RhRu<sub>4</sub>Ti<sub>5</sub> (P4/mmm, no. 123), (110) facet, thickness t = 6.5 Å / hybrid DFT (HSE06) (remark: doubtful: it includes the strain energy of another functional's geometry) / surface energy 2.74 J m-2
Pt<sub>3</sub>Ge<sub>2</sub>Si<sub>2</sub> (C2/m, no. 12), (001) facet, thickness t = 14.9 Å / PET-OMAD-S (machine-learned potential) / surface energy 1.29 J m-2
Co<sub>4</sub>ZrGe<sub>6</sub> (I-42m, no. 121), (001) facet, thickness t = 4.3 Å / hybrid DFT (HSE06) (remark: doubtful: it includes the strain energy of another functional's geometry) / surface energy 1.68 J m-2
AuPd<sub>2</sub>Hf (P4/mmm, no. 123), (110) facet, thickness t = 7.3 Å / TM (remark: doubtful: it includes the strain energy of another functional's geometry) / surface energy 1.71 J m-2
HgTl<sub>2</sub>SiSe<sub>4</sub> (I-42m, no. 121), (001) facet, thickness t = 13.4 Å / DFT-PBEsol / surface energy 0.65 J m-2
PtAuAg2 (R-3m), (11-20) surface, 4.2 Å film / DFT-PBEsol / surface energy 1.53 J m-2
Ni<sub>2</sub>Ta<sub>3</sub> (I4/mmm, no. 139), (110) facet, thickness t = 8.9 Å / hybrid DFT (HSE06) (remark: doubtful: it includes the strain energy of another functional's geometry) / surface energy 2.64 J m-2
AlCoVTi (F-43m, no. 216), (110) facet, thickness t = 6.3 Å / DFT (r2SCAN) (remark: doubtful) / surface energy 2.39 J m-2